{"compound": "Zr4C2TeSe", "space_group": "P-6m2", "system": "(11-20) surface, 3.5 Å film", "method": "LDA", "remark": "doubtful: it includes the strain energy of another functional's geometry", "surface energy [J/m2]": 1.6}
{"compound": "La2Ni4AsPN2", "space_group": "Amm2", "method": "MACE-MPA-0 (machine-learned potential)", "energy of formation [eV/atom]": -0.8}
{"compound": "VIr3", "space_group": "Pm-3m", "method": "MVS", "density of states within about 0.4 eV of the Fermi level [states/eV per atom]": 0.608}
{"compound": "MnVB6", "space_group": "Cm", "method": "revTPSS", "density of states within about 0.4 eV of the Fermi level [states/eV per atom]": 0.292, "spin polarisation near the Fermi level [%]": 11.13, "largest spin moment on one atom [μB]": 1.016}
{"compound": "Ge2Si7C", "space_group": "Imm2", "method": "AM05", "energy of formation [eV/atom]": 0.2}
{"compound": "TiNiSi-type TiPtGe", "system": "(010) surface plane, 7.7 Å slab", "method": "MS-PBEl", "density of states within about 0.2 eV of the Fermi level [states/eV per atom]": 0.753}
{"compound": "Sc2VAlO6", "space_group": "R3", "method": "LDA", "largest spin moment on one atom [μB]": 1.648}
{"compound": "ferroelectric orthorhombic hafnium(IV) oxide", "system": "O-site F (4-fold site), 1-in-16 replacement", "method": "LDA", "remark": "doubtful: it includes the strain energy of another functional's geometry", "substitution energy [eV]": 2.3}
{"compound": "CoPt3Ni3", "space_group": "R3m", "method": "PBEsol", "net moment [μB/atom]": 0.7}
{"compound": "tin sesquiselenide", "space_group": "Pnma", "method": "HSE03", "computed smallest direct gap [eV]": 0.883}
{"compound": "CaSc2In3", "space_group": "P4/mmm", "system": "(101) surface plane, 13.6 Å slab", "method": "r2SCAN+D3(BJ)-ATM", "work function [eV]": 3.5}
{"compound": "NbSe2IBr", "space_group": "P-1", "system": "2D sheet, 4 layers thick", "method": "MACE-MPA-0+D3(BJ) (machine-learned potential)", "cleavage energy [J/m2]": 0.4}
{"compound": "scandium orthoniobate", "space_group": "C2/c", "method": "PBEsol", "lowest optical phonon at the zone centre (negative if imaginary) [cm⁻¹]": 110.0}
{"compound": "CdSnCl6", "space_group": "R-3", "method": "revTPSS", "remark": "doubtful", "hole mass (harmonic mean over directions) [m_e]": 2.008}
{"compound": "Hf3Zr6N", "space_group": "Cmc21", "method": "PBEsol", "density of states within about 0.4 eV of the Fermi level [states/eV per atom]": 0.827, "shear modulus (Hill average) [GPa]": 56.70, "Young's modulus (Hill average) [GPa]": 145.9, "Poisson's ratio (Hill average)": 0.287, "longitudinal speed of sound in a polycrystal [km/s]": 4.606, "transverse speed of sound in a polycrystal [km/s]": 2.519}
{"compound": "V5RuFe4", "space_group": "P4/mmm", "method": "MACE-MPA-0 (machine-learned potential)", "remark": "without LO-TO splitting", "top optical phonon [cm-1]": 283}
{"compound": "CoPtNi3", "space_group": "I4mm", "method": "PBEsol", "elastic constant C13 [GPa]": 198.4, "elastic constant C33 [GPa]": 290.9, "elastic constant C44 [GPa]": 143.5, "largest spin moment on one atom [μB]": 1.789, "Poisson's ratio (Hill average)": 0.311, "longitudinal speed of sound in a polycrystal [km/s]": 5.514}
{"compound": "PtCoGe", "system": "(010)-oriented slab, approximately 9 Å thick, indexed in the ordered unit cell, with Ni on the outermost Co sites", "method": "HISS", "net moment [μB/atom]": 0.4}
{"compound": "ZrPdSn", "space_group": "Pnma", "system": "(010) surface plane, 4.5 Å slab", "method": "r²SCAN", "density of states within about 0.2 eV of the Fermi level [states/eV per atom]": 0.725}
{"compound": "RbAg2Cl3", "space_group": "Immm", "system": "(010) surface, 8.2 Å film", "method": "r²SCAN", "electron affinity [eV]": 3.2}
{"compound": "CoCu2Al2", "space_group": "I4mm", "system": "Co-site Mn, 1-in-5 replacement", "method": "r2SCAN+rVV10", "density of states within about 0.4 eV of the Fermi level [states/eV per atom]": 0.391, "spin polarisation near the Fermi level [%]": -21.59, "net spin moment of the cell [μB]": 7.031, "largest spin moment on one atom [μB]": 3.530}
{"compound": "β-indium(II) selenide", "space_group": "P63/mmc", "system": "Se-site Co, 25% Co doping", "method": "r2SCAN+rVV10+SOC", "computed gap between filled and empty levels [eV]": 0.000}
{"compound": "LuSeO3F", "space_group": "P21/m", "system": "O-site H (3-fold site), 1-in-12 replacement", "method": "r²SCAN", "computed gap between filled and empty levels [eV]": 1.196}
{"compound": "Al3PAsSb", "space_group": "C2221", "system": "(110) surface plane, 11.0 Å slab", "method": "HSEsol", "computed smallest direct gap [eV]": 1.055}
{"compound": "AuTlBr4", "space_group": "C2/m", "method": "GW (G0W0 from r2SCAN)", "remark": "doubtful", "computed widest gap near the Fermi level [eV]": 2.363}
{"compound": "TaNb2Si6", "space_group": "C222", "system": "(001) surface plane, 19.7 Å slab", "method": "WC", "work function [eV]": 4.0}
{"compound": "YScTa2O8", "space_group": "P2", "method": "SevenNet-0 (machine-learned potential)", "bulk modulus [GPa]": 144}
{"compound": "TiCoAl", "space_group": "I4mm", "system": "Ti-site Zr, 1-in-9 replacement", "method": "PBEsol", "density of states within about 0.4 eV of the Fermi level [states/eV per atom]": 0.937}
{"compound": "Sr2Ag5Al3", "space_group": "C222", "system": "Ag-site Cd (site 4 of 4), 1-in-15 replacement", "method": "HSE06", "density of states within about 0.4 eV of the Fermi level [states/eV per atom]": 0.282}
{"compound": "HfV2O6", "space_group": "C2/m", "system": "(110) surface plane, 9.7 Å slab", "method": "r²SCAN", "net moment [μB/atom]": 0.2}
{"compound": "ordered Ta0.125Nb0.875As0.25P0.75", "space_group": "Cm", "system": "neutral Nb vacancy (site 2 of 7), 32-atom host supercell", "method": "r²SCAN", "mean outward shift of the defect site's first shell of neighbours [Å]": -0.035, "largest shift of a host atom [Å]": 0.079}
{"compound": "CoPdNi", "space_group": "C2/m", "system": "(100) surface plane, 10.6 Å slab", "method": "r²SCAN", "mean distance to the nearest neighbour [Å]": 2.457, "distance between the film's outermost nuclei [Å]": 8.803, "shortest distance between two atoms [Å]": 2.352}